Gd3FeO6 (space group Cmc21) was studied in r²SCAN+U, where its hole eff. mass (c direction) equals 3.1 m₀, its mh* along b equals 10 m₀ and its m*h,a equals 20 m₀.
Within DFT (r2SCAN), RbY(NH2)4 (space group C2/c) is found to have a hole mass 13° off the ab-plane normal of 3.8 m₀, a mh* (13° from a) of 8.2 m₀ and a mh* along b of 11 m₀.
Within DFT (r2SCAN), AgTa2F11 (space group Ibam) is found to have a hole eff. mass (c direction) of 16 m₀ and a mh* along b of 31 m₀.
Within DFT (r2SCAN), CaAlNpO6 (space group P-31c) is found to have an effective hole mass parallel to the ab plane of 4.1 m₀ and a hole eff. mass (c direction) of 3.1 m₀.
Within DFT (r2SCAN), SrBi2O6 (space group P63/mcm) is found to have an effective hole mass parallel to the ab plane of 3.7 m₀ and a hole eff. mass (c direction) of 1.1 m₀.
C5H4ClNO2 (space group P21/c) was studied in r²SCAN+rVV10, where its mh* (3° from a) equals 7.2 m₀ and its mh* along b equals 9.1 m₀.
LaPmBr5 (space group P21/m) was studied in r²SCAN+rVV10, where its mh* along b equals 5.5 m₀ and its mh* along [101] equals 11 m₀.
K2Np3TiO12 (space group R-3m) was studied in DFT (r2SCAN), where its effective hole mass parallel to the ab plane equals 49 m₀.
C18H16FN (space group P-1) was studied in r²SCAN+rVV10, where its effective mass of holes at an angle of 21° to [110] equals 6.6 m₀ and its hole mass 7° off the c-axis equals 23 m₀.
Within r²SCAN+rVV10, ZnBeI4 (space group I222) is found to have a mh* along b of 0.88 m₀, a hole eff. mass (c direction) of 1.0 m₀ and a m*h,a of 1.9 m₀.
Ba4AcIr3O12 (space group C2/m) was studied in DFT (r2SCAN), where its mh* along b equals 2.5 m₀ and its m*h,a equals 2.6 m₀.
ScGa2AlS6 (space group C2/c) was studied in DFT (r2SCAN), where its mh* (14° from a) equals 0.57 m₀, its hole mass 14° off the ab-plane normal equals 2.3 m₀ and its mh* along b equals 3.8 m₀.
CuMnV4O12 (space group C2) was studied in r²SCAN+U, where its hole mass 17° off the c-axis equals 11 m₀, its mh* along b equals 22 m₀ and its hole effective mass at 17 degrees from the direction perpendicular to the bc plane equals 31 m₀.
MnAl2Te4 (space group P-42m) was studied in r²SCAN+rVV10, where its effective hole mass parallel to the ab plane equals 0.50 m₀ and its hole eff. mass (c direction) equals 1.4 m₀.
NaC6O2Br4 (space group P21/c) was studied in r²SCAN+rVV10, where its mh* along b equals 1.9 m₀ and its mh* (5° from a) equals 9.6 m₀.
Within DFT (r2SCAN), GdCmZr2O7 (space group Imma) is found to have a mh* along b of 5.3 m₀, a hole eff. mass (c direction) of 9.3 m₀ and a m*h,a of 16 m₀.
RbAg2BrCl2 (space group P21/m) was studied in r²SCAN+rVV10, where its hole mass 3° off the c-axis equals 3.4 m₀, its mh* along b equals 6.3 m₀ and its hole effective mass at 3 degrees from the direction perpendicular to the bc plane equals 13 m₀.
dibismuth tritelluride (space group C2/m) was studied in r²SCAN+rVV10, where its mh* (19° from a) equals 0.73 m₀ and its mh* perpendicular to that direction equals 0.31 m₀.
Within DFT (r2SCAN), RbAg2F7 (space group C2/c) is found to have a hole mass 7° off the ab-plane normal of 6.0 m₀, a mh* along b of 6.9 m₀ and a mh* (7° from a) of 8.3 m₀.
Within DFT (r2SCAN), Fr3Cm(PO4)2 (space group P-3m1) is found to have an effective hole mass parallel to the ab plane of 8.1 m₀ and a hole eff. mass (c direction) of 35 m₀.
ordered Cs0.5Rb0.5EuSb (space group P4mm) was studied in r²SCAN+rVV10, where its effective hole mass parallel to the ab plane equals 31 m₀.
CuScOSe (space group P4/nmm) was studied in DFT (r2SCAN), where its effective hole mass parallel to the ab plane equals 0.56 m₀ and its hole eff. mass (c direction) equals 2.2 m₀.
Within DFT (r2SCAN), GdAgP4O12 (space group P21/c) is found to have a hole mass 5° off the c-axis of 26 m₀.
Within DFT (r2SCAN), SrBiO3 (space group R-3) is found to have an effective hole mass parallel to the ab plane of 0.93 m₀ and a hole eff. mass (c direction) of 1.1 m₀.